Calculated properties

Crystal; Symmetry; Method; Formation energy per atom [eV atom⁻¹]
Ag2AsCuS4; I-42m; DFT (LDA); -0.15